formula; space group; case; functional; density of electronic states g(E) within roughly 0.4 eV on either side of the Fermi level [states/eV per atom]
ZrAu; P4/nmm; Pd atom occupying an Au lattice site, 1 in 16; PBEsol; 0.550